Relaxed structures from a DFT study of CH3CHCHC adsorbed on Al-terminated Ni2Al3(10-11)

They can include metastable forms and reference structures, such as a clean host or a free molecule. Learned potentials proposed many of the starting structures, and made any amorphous part.

A slab (Al60C4H5Ni30), relaxed in rev-vdW-DF2 with the first 50 atoms held:
99
Lattice="11.7163 0 0 -5.5533 10.3166 0 0 0 27.5" pbc="T T F"
Al 5.361 1.13 6
Al 1.908 3.193 6
Al -1.546 5.256 6
Al 6.716 7.32 6
Al 3.262 9.383 6
Al 2.685 0.572 6.108
Al 8.154 1.882 6.054
Al -0.769 2.635 6.108
Al 4.7 3.946 6.054
Al 7.493 4.698 6.108
Al 1.246 6.009 6.054
Al 4.039 6.762 6.108
Al -2.208 8.072 6.054
Al 0.585 8.825 6.108
Al 6.055 10.136 6.054
Ni 9.837 0.777 7.418
Ni 6.383 2.841 7.418
Ni 2.929 4.904 7.418
Ni -0.524 6.967 7.418
Ni -3.978 9.031 7.418
Ni 7.162 0.221 7.528
Ni 3.708 2.284 7.528
Ni 0.254 4.348 7.528
Ni -3.2 6.411 7.528
Ni 5.063 8.474 7.528
Al 2.598 0.427 8.839
Al -0.856 2.49 8.839
Al 7.407 4.553 8.839
Al 3.953 6.617 8.839
Al 0.499 8.68 8.839
Al 5.391 1.179 8.892
Al 8.184 1.932 8.946
Al 1.937 3.243 8.892
Al 4.73 3.995 8.946
Al -1.517 5.306 8.892
Al 1.276 6.059 8.946
Al 6.746 7.369 8.892
Al -2.178 8.122 8.946
Al 3.292 9.433 8.892
Al 6.085 10.185 8.946
Ni 7.074 0.074 10.257
Ni 3.62 2.138 10.257
Ni 0.166 4.201 10.257
Ni -3.287 6.264 10.257
Ni 4.975 8.328 10.257
Ni 0.945 1.582 10.366
Ni 9.207 3.645 10.366
Ni 5.753 5.708 10.366
Ni 2.299 7.771 10.366
Ni -1.155 9.835 10.366
Al 4.66 3.863 11.644
Al 1.192 5.919 11.633
Al -2.256 7.986 11.635
Al 6.003 10.06 11.648
Al 2.607 0.441 11.706
Al 8.088 1.787 11.692
Al -0.842 2.497 11.708
Al 7.407 4.573 11.7
Al 3.964 6.631 11.705
Al 3.336 9.485 11.734
Al 5.407 1.236 11.764
Al 1.962 3.28 11.771
Al -1.496 5.342 11.764
Al 6.771 7.41 11.773
Al 0.533 8.739 11.758
Ni 0.86 1.386 13.207
Ni 9.116 3.496 13.167
Ni 5.621 5.551 13.205
Ni 2.168 7.571 13.164
Ni -1.255 9.631 13.183
Ni 9.841 0.893 13.286
Ni 6.482 2.929 13.267
Ni 3.013 4.963 13.274
Ni -0.495 7.011 13.262
Ni -3.959 9.138 13.28
Al 5.529 1.026 14.431
Al 4.59 3.614 14.421
Al 7.527 4.822 14.435
Al 1.101 5.701 14.408
Al -2.409 7.788 14.402
Al 3.082 9.448 14.382
Al 5.812 9.883 14.424
Al 2.806 0.637 14.463
Al -0.694 2.7 14.451
Al 1.94 3.152 14.476
Al -1.555 5.224 14.489
Al 4.03 6.883 14.469
Al 6.654 7.341 14.481
Al 0.512 8.674 14.582
Al 8.16 1.889 14.712
C 1.343 10.212 15.482
C 7.681 0.33 16.575
C 7.952 1.722 16.812
H 7.038 2.344 16.81
H 2.71 9.914 17.165
H 9.917 1.564 17.716
C 8.98 2.129 17.845
H 9.228 3.197 17.758
H 8.626 1.956 18.876

A slab (Al60C4H5Ni30), relaxed in rev-vdW-DF2 with the first 50 atoms held:
99
Lattice="11.7163 0 0 -5.5533 10.3166 0 0 0 27.5" pbc="T T F"
Al 5.361 1.13 6
Al 1.908 3.193 6
Al -1.546 5.256 6
Al 6.716 7.32 6
Al 3.262 9.383 6
Al 2.685 0.572 6.108
Al 8.154 1.882 6.054
Al -0.769 2.635 6.108
Al 4.7 3.946 6.054
Al 7.493 4.698 6.108
Al 1.246 6.009 6.054
Al 4.039 6.762 6.108
Al -2.208 8.072 6.054
Al 0.585 8.825 6.108
Al 6.055 10.136 6.054
Ni 9.837 0.777 7.418
Ni 6.383 2.841 7.418
Ni 2.929 4.904 7.418
Ni -0.524 6.967 7.418
Ni -3.978 9.031 7.418
Ni 7.162 0.221 7.528
Ni 3.708 2.284 7.528
Ni 0.254 4.348 7.528
Ni -3.2 6.411 7.528
Ni 5.063 8.474 7.528
Al 2.598 0.427 8.839
Al -0.856 2.49 8.839
Al 7.407 4.553 8.839
Al 3.953 6.617 8.839
Al 0.499 8.68 8.839
Al 5.391 1.179 8.892
Al 8.184 1.932 8.946
Al 1.937 3.243 8.892
Al 4.73 3.995 8.946
Al -1.517 5.306 8.892
Al 1.276 6.059 8.946
Al 6.746 7.369 8.892
Al -2.178 8.122 8.946
Al 3.292 9.433 8.892
Al 6.085 10.185 8.946
Ni 7.074 0.074 10.257
Ni 3.62 2.138 10.257
Ni 0.166 4.201 10.257
Ni -3.287 6.264 10.257
Ni 4.975 8.328 10.257
Ni 0.945 1.582 10.366
Ni 9.207 3.645 10.366
Ni 5.753 5.708 10.366
Ni 2.299 7.771 10.366
Ni -1.155 9.835 10.366
Al 8.101 1.799 11.64
Al 4.647 3.852 11.638
Al 1.194 5.933 11.64
Al 6.01 10.057 11.644
Al 2.608 0.454 11.719
Al -0.845 2.508 11.711
Al 7.438 4.606 11.75
Al 3.961 6.636 11.708
Al 6.771 7.431 11.728
Al -2.257 7.978 11.671
Al 0.515 8.694 11.703
Al 5.415 1.214 11.771
Al 1.957 3.282 11.769
Al -1.48 5.349 11.764
Al 3.315 9.473 11.773
Ni 0.818 1.413 13.205
Ni 9.078 3.46 13.19
Ni 5.636 5.5 13.161
Ni 2.218 7.58 13.202
Ni -1.255 9.662 13.201
Ni 9.914 0.845 13.278
Ni 6.418 2.899 13.285
Ni 2.949 4.997 13.269
Ni -0.479 7.083 13.252
Ni -3.897 9.107 13.265
Al 7.999 1.573 14.415
Al 4.515 3.689 14.424
Al -1.672 5.313 14.438
Al 1.025 5.745 14.418
Al 6.815 7.215 14.363
Al 0.669 8.903 14.446
Al 5.94 9.82 14.427
Al 2.694 0.636 14.484
Al 5.327 1.111 14.493
Al -0.764 2.744 14.477
Al 1.874 3.186 14.474
Al 4.129 6.798 14.48
Al 3.304 9.335 14.481
Al 7.441 4.639 14.558
Al -2.278 7.95 14.602
C -3.305 6.183 15.389
C -3.159 7.015 16.581
H -1.035 7.198 16.649
C -1.988 7.631 16.983
H 7.644 7.358 17.099
H -1.286 9.518 17.764
C -1.911 8.663 18.067
H -2.909 9.048 18.325
H -1.457 8.246 18.982

A slab (Al60C4H5Ni30), relaxed in rev-vdW-DF2 with the first 50 atoms held:
99
Lattice="11.7163 0 0 -5.5533 10.3166 0 0 0 27.5" pbc="T T F"
Al 5.361 1.13 6
Al 1.908 3.193 6
Al -1.546 5.256 6
Al 6.716 7.32 6
Al 3.262 9.383 6
Al 2.685 0.572 6.108
Al 8.154 1.882 6.054
Al -0.769 2.635 6.108
Al 4.7 3.946 6.054
Al 7.493 4.698 6.108
Al 1.246 6.009 6.054
Al 4.039 6.762 6.108
Al -2.208 8.072 6.054
Al 0.585 8.825 6.108
Al 6.055 10.136 6.054
Ni 9.837 0.777 7.418
Ni 6.383 2.841 7.418
Ni 2.929 4.904 7.418
Ni -0.524 6.967 7.418
Ni -3.978 9.031 7.418
Ni 7.162 0.221 7.528
Ni 3.708 2.284 7.528
Ni 0.254 4.348 7.528
Ni -3.2 6.411 7.528
Ni 5.063 8.474 7.528
Al 2.598 0.427 8.839
Al -0.856 2.49 8.839
Al 7.407 4.553 8.839
Al 3.953 6.617 8.839
Al 0.499 8.68 8.839
Al 5.391 1.179 8.892
Al 8.184 1.932 8.946
Al 1.937 3.243 8.892
Al 4.73 3.995 8.946
Al -1.517 5.306 8.892
Al 1.276 6.059 8.946
Al 6.746 7.369 8.892
Al -2.178 8.122 8.946
Al 3.292 9.433 8.892
Al 6.085 10.185 8.946
Ni 7.074 0.074 10.257
Ni 3.62 2.138 10.257
Ni 0.166 4.201 10.257
Ni -3.287 6.264 10.257
Ni 4.975 8.328 10.257
Ni 0.945 1.582 10.366
Ni 9.207 3.645 10.366
Ni 5.753 5.708 10.366
Ni 2.299 7.771 10.366
Ni -1.155 9.835 10.366
Al 8.098 1.802 11.642
Al 4.648 3.857 11.647
Al 1.202 5.922 11.642
Al -2.259 7.983 11.642
Al 6 10.048 11.642
Al 2.616 0.457 11.719
Al -0.849 2.511 11.711
Al 7.427 4.577 11.714
Al 3.964 6.646 11.714
Al 0.514 8.696 11.711
Al 5.409 1.215 11.788
Al 1.96 3.276 11.786
Al -1.489 5.343 11.767
Al 6.768 7.407 11.769
Al 3.311 9.475 11.767
Ni 0.832 1.39 13.173
Ni 6.441 2.931 13.238
Ni 9.115 3.454 13.203
Ni 2.982 4.997 13.237
Ni 5.647 5.53 13.209
Ni 2.174 7.6 13.203
Ni -1.27 9.645 13.173
Ni 9.862 0.867 13.273
Ni -0.458 7.032 13.274
Ni -3.939 9.097 13.286
Al 7.954 1.628 14.438
Al 4.565 3.719 14.421
Al 1.118 5.713 14.438
Al -2.352 7.794 14.425
Al 5.878 9.877 14.425
Al 2.692 0.585 14.456
Al 5.288 1.149 14.502
Al -0.696 2.677 14.484
Al 1.958 3.139 14.498
Al 7.534 4.737 14.481
Al -1.542 5.223 14.469
Al 4.053 6.815 14.481
Al 6.699 7.292 14.486
Al 0.588 8.91 14.483
Al 3.231 9.371 14.469
C 3.625 2.148 15.407
C 3.682 2.273 16.889
H 4.758 4.09 17.029
H 3.204 1.48 17.484
C 4.265 3.273 17.583
C 4.306 3.383 19.074
H 5.342 3.409 19.449
H 3.824 4.311 19.424
H 3.793 2.534 19.547

A slab (Al60C4H5Ni30), relaxed in rev-vdW-DF2 with the first 50 atoms held:
99
Lattice="11.7163 0 0 -5.5533 10.3166 0 0 0 27.5" pbc="T T F"
Al 5.361 1.13 6
Al 1.908 3.193 6
Al -1.546 5.256 6
Al 6.716 7.32 6
Al 3.262 9.383 6
Al 2.685 0.572 6.108
Al 8.154 1.882 6.054
Al -0.769 2.635 6.108
Al 4.7 3.946 6.054
Al 7.493 4.698 6.108
Al 1.246 6.009 6.054
Al 4.039 6.762 6.108
Al -2.208 8.072 6.054
Al 0.585 8.825 6.108
Al 6.055 10.136 6.054
Ni 9.837 0.777 7.418
Ni 6.383 2.841 7.418
Ni 2.929 4.904 7.418
Ni -0.524 6.967 7.418
Ni -3.978 9.031 7.418
Ni 7.162 0.221 7.528
Ni 3.708 2.284 7.528
Ni 0.254 4.348 7.528
Ni -3.2 6.411 7.528
Ni 5.063 8.474 7.528
Al 2.598 0.427 8.839
Al -0.856 2.49 8.839
Al 7.407 4.553 8.839
Al 3.953 6.617 8.839
Al 0.499 8.68 8.839
Al 5.391 1.179 8.892
Al 8.184 1.932 8.946
Al 1.937 3.243 8.892
Al 4.73 3.995 8.946
Al -1.517 5.306 8.892
Al 1.276 6.059 8.946
Al 6.746 7.369 8.892
Al -2.178 8.122 8.946
Al 3.292 9.433 8.892
Al 6.085 10.185 8.946
Ni 7.074 0.074 10.257
Ni 3.62 2.138 10.257
Ni 0.166 4.201 10.257
Ni -3.287 6.264 10.257
Ni 4.975 8.328 10.257
Ni 0.945 1.582 10.366
Ni 9.207 3.645 10.366
Ni 5.753 5.708 10.366
Ni 2.299 7.771 10.366
Ni -1.155 9.835 10.366
Al 8.1 1.795 11.642
Al 4.644 3.865 11.642
Al 1.194 5.921 11.647
Al -2.252 7.985 11.642
Al 6.004 10.046 11.642
Al 2.613 0.442 11.711
Al -0.838 2.521 11.719
Al 7.413 4.574 11.711
Al 3.973 6.641 11.714
Al 0.51 8.71 11.714
Al 5.411 1.221 11.767
Al 1.955 3.278 11.788
Al -1.494 5.339 11.786
Al 6.773 7.407 11.767
Al 3.314 9.471 11.769
Ni 0.83 1.392 13.173
Ni 9.094 3.454 13.173
Ni 2.987 4.994 13.238
Ni 5.661 5.517 13.203
Ni -0.472 7.061 13.238
Ni 2.193 7.593 13.209
Ni -1.28 9.663 13.203
Ni 9.877 0.844 13.286
Ni 6.408 2.93 13.274
Ni -3.911 9.095 13.274
Al 7.977 1.623 14.425
Al 4.5 3.692 14.438
Al 1.111 5.783 14.421
Al -2.336 7.776 14.438
Al 5.911 9.857 14.425
Al 2.687 0.656 14.483
Al 5.33 1.118 14.469
Al -0.761 2.648 14.456
Al 1.835 3.212 14.501
Al 7.566 4.741 14.483
Al -1.495 5.202 14.499
Al 4.08 6.8 14.481
Al 6.72 7.287 14.469
Al 0.599 8.879 14.48
Al 3.245 9.355 14.485
C 0.172 4.211 15.407
C 0.233 4.332 16.89
H 1.289 6.161 17.031
H -0.234 3.532 17.484
C 0.808 5.335 17.585
C 0.856 5.44 19.076
H 1.894 5.478 19.446
H 0.363 6.359 19.432
H 0.358 4.581 19.548

A slab (Al60C4H5Ni30), relaxed in rev-vdW-DF2 with the first 50 atoms held:
99
Lattice="11.7163 0 0 -5.5533 10.3166 0 0 0 27.5" pbc="T T F"
Al 5.361 1.13 6
Al 1.908 3.193 6
Al -1.546 5.256 6
Al 6.716 7.32 6
Al 3.262 9.383 6
Al 2.685 0.572 6.108
Al 8.154 1.882 6.054
Al -0.769 2.635 6.108
Al 4.7 3.946 6.054
Al 7.493 4.698 6.108
Al 1.246 6.009 6.054
Al 4.039 6.762 6.108
Al -2.208 8.072 6.054
Al 0.585 8.825 6.108
Al 6.055 10.136 6.054
Ni 9.837 0.777 7.418
Ni 6.383 2.841 7.418
Ni 2.929 4.904 7.418
Ni -0.524 6.967 7.418
Ni -3.978 9.031 7.418
Ni 7.162 0.221 7.528
Ni 3.708 2.284 7.528
Ni 0.254 4.348 7.528
Ni -3.2 6.411 7.528
Ni 5.063 8.474 7.528
Al 2.598 0.427 8.839
Al -0.856 2.49 8.839
Al 7.407 4.553 8.839
Al 3.953 6.617 8.839
Al 0.499 8.68 8.839
Al 5.391 1.179 8.892
Al 8.184 1.932 8.946
Al 1.937 3.243 8.892
Al 4.73 3.995 8.946
Al -1.517 5.306 8.892
Al 1.276 6.059 8.946
Al 6.746 7.369 8.892
Al -2.178 8.122 8.946
Al 3.292 9.433 8.892
Al 6.085 10.185 8.946
Ni 7.074 0.074 10.257
Ni 3.62 2.138 10.257
Ni 0.166 4.201 10.257
Ni -3.287 6.264 10.257
Ni 4.975 8.328 10.257
Ni 0.945 1.582 10.366
Ni 9.207 3.645 10.366
Ni 5.753 5.708 10.366
Ni 2.299 7.771 10.366
Ni -1.155 9.835 10.366
Al 8.1 1.81 11.644
Al 1.204 5.925 11.649
Al -2.262 7.987 11.63
Al 6.003 10.048 11.63
Al -0.848 2.507 11.707
Al 1.962 3.304 11.748
Al 4.644 3.837 11.704
Al 7.423 4.559 11.699
Al 3.946 6.627 11.699
Al 0.505 8.691 11.703
Al 2.637 0.488 11.763
Al 5.434 1.217 11.771
Al -1.493 5.347 11.773
Al 6.765 7.403 11.757
Al 3.314 9.473 11.771
Ni 5.668 5.571 13.147
Ni 0.838 1.374 13.172
Ni 9.132 3.452 13.21
Ni 2.163 7.611 13.205
Ni -3.963 9.065 13.239
Ni -1.289 9.644 13.174
Ni 9.847 0.883 13.272
Ni 6.403 2.975 13.286
Ni 3.035 4.959 13.277
Ni -0.437 7.036 13.281
Al 5.138 1.26 14.438
Al 7.899 1.618 14.412
Al 2.072 3.064 14.426
Al 7.591 4.793 14.429
Al 1.149 5.675 14.423
Al 4.061 6.872 14.434
Al -2.367 7.753 14.39
Al 5.844 9.854 14.395
Al -0.646 2.688 14.467
Al -1.492 5.211 14.481
Al 6.69 7.295 14.481
Al 0.58 8.988 14.454
Al 3.202 9.4 14.477
Al 2.553 0.368 14.595
Al 4.753 4.041 14.751
C 3.489 1.776 15.553
C 3.338 2.76 16.53
C 4.401 3.783 16.742
H 6.026 2.345 17.085
H 2.433 2.79 17.164
H 3.994 4.679 17.242
C 5.611 3.262 17.536
H 6.417 4.013 17.556
H 5.344 3.026 18.58
